When LiCa2Mn2Si5O14(OH) in P-1 is calculated with r²SCAN+U, the elastic constant C45 is -2.5 GPa, the elastic constant C46 is -2.7 GPa and the elastic constant C56 is 1.8 GPa.
We ran r²SCAN+rVV10 on RbPbPS4 in P212121 and found that its P–S nearest-neighbor distance is 2.03 Å, its Pb–S nearest-neighbor distance is 2.93 Å and its Rb–S nearest-neighbor distance is 3.36 Å.
We ran r2SCAN meta-GGA on La3Ga5 in Cmcm and found that its mean imaginary part of the interband dielectric function from 800 to 2500 nm is 31.
We ran r²SCAN+rVV10 on Ca3Sb4 in Cmcm and found that its mean imaginary part of the interband dielectric function from 800 to 2500 nm is 19.
When Co2Pd2Pt3 in C2/m is calculated with r2SCAN meta-GGA, the atomic volume is 14.2 Å3/atom.
We ran HSE06 hybrid DFT on TlBa2CuHgO5 in I4mm and found that its max abs(m) in Cu atomic spheres is 0.81 μB and its max abs(m) in O atomic spheres is 0.33 μB.
When KTl2CaCl5 in Cmc21 is calculated with r²SCAN+rVV10, the ΔE_f is -1.93 eV/atom.
When Ni2AgZn9 in P4/mmm is calculated with r2SCAN meta-GGA, the DOS at the Fermi level is 0.29 per eV per atom.